First-principles data

| formula | space group | case | theory | remark | result |
|---|---|---|---|---|---|
| La2Ni4AgSi3 | P-4m2 | neutral Si-on-Ni antisite (site 2 of 3), 30-atom cell, from the pure elements | PBEsol | - | E_f 0.3 eV |
| orthorhombic In2AlAs3 | C2221, #20 | Ge_As (next to 2 Al and 2 In), on 1 of 12 sublattice sites | optB86b-vdW | doubtful: it includes the strain energy of another functional's geometry | ΔE_sub 1.4 eV |
| monoclinic TlNi3O6 | C2/m, #12 | - | r2SCAN | - | minimum optical phonon frequency ω_min at the Γ point (imaginary modes negative) 32.16 cm-1 |
| Hf5Ga | Cmmm | (010) surface, 19.6 Å film | HSE06 | - | work function Φ 4.0 eV |
| Cd3Zn6Se3AsTe5 | Cm | middle pair | HSE06 | - | calculated widest gap in the density of states around EF 1.196 eV; calculated HOMO-LUMO energy gap ΔEHL 0.000 eV |
| InGaAl3P5 | R3m | (11-20) surface, 7.8 Å film | r2SCAN | - | CBM depth below vacuum 4.1 eV |
| monoclinic MgSiPAs(010) slab | Cc, #9 | 8.3 Å thick | SCAN | - | IP 5.4 eV |
| trigonal In5Ga3As8 | P3m1, #156 | As_Ga^0, pure-element reservoirs, 32-atom supercell | LDA | doubtful: it includes the strain energy of another functional's geometry | E_f 1.5 eV |
| orthorhombic CrGe2(001) slab | Pnma, #62 | 4.1 Å thick | PBEsol | - | surface energy σ 1.9 J/m2 |
| Nb8RuAl3C4 | Imm2 | neutral Ru interstitial, 32-atom cell | HSE06 | - | density of states within about 0.4 eV of the Fermi energy 0.369 states/eV per atom |
| rhombohedral BiAs3 | R-3m, #166 | - | PBEsol | - | mean atomic volume 25 Å³/atom |
| tetragonal Zr4AlAs | P4/mcc, #124 | - | PET-OMAD-S (machine-learned potential) | - | K0 101 GPa |
| monoclinic ScAl2N3 | Cm, #8 | Al_Sc^0 (site 2 of 2), supercell of 36 atoms | B3LYP | - | calculated widest gap in the density of states around EF 5.317 eV; calculated HOMO-LUMO energy gap ΔEHL 5.317 eV |
| Pd8Ga2Ge | Immm | - | PET-OMAD-S (machine-learned potential) | without LO-TO splitting | top zone-centre optical mode 229 cm-1 |
| LaBS3 | P21/m | - | PBEsol | - | minimum optical phonon frequency ω_min at the Γ point (imaginary modes negative) 32.27 cm-1 |
| tetragonal TiVW(100) slab | P4/nmm, #129 | 7.7 Å thick | LDA | - | calculated VBM–CBM gap 0.0 eV |
| rhombohedral NaLi3Au4Br8 | R-3m, #166 | - | PBEsol+D3 | doubtful: it relaxed to a cell whose proportions differ from the given one's by over 8% | mean atomic volume 24 Å³/atom |
| Yb4As3 | I-43d | neutral N interstitial, 28-atom cell | SCAN | - | density of states within about 0.4 eV of the Fermi energy 0.444 states/eV per atom |
| La2Pd6Zn | P-3m1 | neutral Pd vacancy, 27-atom cell | r2SCAN | - | density of states within about 0.4 eV of the Fermi energy 0.253 states/eV per atom |
| monoclinic YCuS2 | P21/c, #14 | H_i^0, supercell of 32 atoms | PBEsol | - | net spin magnetic moment per cell 0.990 μ_B; largest atomic spin magnetic moment 0.145 μ_B |
| tetragonal MgNb2Ir3 | P4/mmm, #123 | Ir_Mg^0, supercell of 24 atoms | HSE06 | - | density of states within about 0.4 eV of the Fermi energy 0.724 states/eV per atom |
| trigonal ZrSn2Se6 | P-31m, #162 | ultrathin sheet, 1-layer-thick film | HSE06+D3 | - | energy of cleavage 0.2 J/m2 |
| orthorhombic YWO4 | Cmmm, #65 | - | PBEsol | - | K0 193 GPa |
| orthorhombic Au2HgGeS4 | Pmn21, #31 | - | PBEsol | - | mean atomic volume 22 Å³/atom |
| SrLu2O4 | Fddd | Ba substituting for Sr, 1 in 4 | r2SCAN | - | calculated widest gap in the density of states around EF 3.591 eV; calculated HOMO-LUMO energy gap ΔEHL 3.591 eV |
| cubic Y3AlN | Pm-3m, #221 | - | PBEsol | - | mean atomic volume 21 Å³/atom |
| monoclinic In3Ga4AlSb8 | Cm, #8 | Al_Sb^0 (site 7 of 8), pure-element reservoirs, 48-atom supercell | BEEF-vdW | doubtful: it includes the strain energy of another functional's geometry | E_f 1.4 eV |
| trigonal Mg3Cu2Zn2P4 | P-3m1, #164 | V_Zn^0, pure-element reservoirs, 33-atom supercell | r2SCAN+D3(BJ)-ATM | - | E_f 0.8 eV |
| Mo8AlCdGe2C4 | Imm2 | - | PBEsol | - | density of states within about 0.4 eV of the Fermi energy 0.543 states/eV per atom; polycrystalline shear modulus in the Voigt-Reuss-Hill approximation 107.6 GPa; VRH-averaged elastic modulus E 276.1 GPa; energy relative to the composition-weighted average of Mo4AlGeC2 and Mo4CdGeC2 in their P-6m2 forms 3.837 meV atom⁻¹; Poisson's ratio from the Hill-averaged bulk and shear moduli 0.283; polycrystalline longitudinal elastic wave velocity vl 6.437 km/s |
| ZrO2 | - | (001) film, about 8 Å thick, with S for the outermost O | PBE0@PBE | - | CBM depth below vacuum 4.3 eV |
| orthorhombic CoGa2 | Cmcm, #63 | - | HSE06 | - | density of states within about 0.4 eV of the Fermi energy 0.228 states/eV per atom |
| TiGaAl | I41/amd | (001) surface, 18.0 Å film | LDA | - | work function Φ 4.4 eV |